Calculations on a free-standing (100) slab of tetragonal (P42/nmc) HfO2 with 8 cation layers (bare surfaces, 1 × 2 lateral supercell, indices for lattice parameters 3.6, 3.6 and 5.2 Å) with r²SCAN+rVV10 (remark: not checked against measurements; it may have no barrier to the lower form; only metastable) yield a surface stress σs parallel to the 5.16 Å side of the cell (+ tensile, − compressive) of 0.07 N/m, a surface stress in the in-plane direction orthogonal to the 5.16 Å edge of the surface cell (positive values tensile) of 9.16 N/m and a magnitude of the surface shear stress along the 5.16 Å cell edge of 0.03 N/m. Calculations on the aqueous cleavage of the Si-Si bond of SiH(SiH3)(OH)-SiH3 (a cluster model of silicon) by HF2⁻ (3 further explicit waters, etchant at 1 mol/L, associative path) with r²SCAN-D4/SMD//B3LYP-D4 (remark: this method missed its lab check; the change with temperature is unreliable) yield a log10 of the Eyring rate constant per bond (s⁻¹) at 80 °C and 1 M etchant of 2.5. With r2SCAN, we obtain for a Ga atom (bonded to 5 O; 3.86 Å from the defect) at an O vacancy holding two H (charge +2; as one H on metal and a hydroxyl; the missing O was bonded to 1 In, 1 Ga and 1 Zn; nearest metals Ga at 1.8 Å, In at 2.4 Å, Zn at 2.5 Å, Zn at 3.0 Å and Ga at 3.6 Å) in amorphous InGaZnO4 (remark: not checked against measurements; a learned potential made the glass; without the cell's charged background, about 0.2 eV higher per unit of positive charge; with the core hole its sign may differ) an initial-state Ga 1s core-level binding energy shift relative to the Ga average in the defect-free film of 0.49 eV and a ΔEB(Ga 1s, initial state) with respect to the same site in the defect-free cell of 0.02 eV. With RPBE//rev-vdW-DF2, we obtain for the reaction Mo(CH3NCH2)(N(CH3)2)3* → Mo(N(CH3)2)3* + CH3NCH2* on Si-terminated tetragonal MoSi2(112) (remark: this method puts whole depositions too far uphill) a ΔEr (each adsorbed species calculated separately) of -1.99 eV.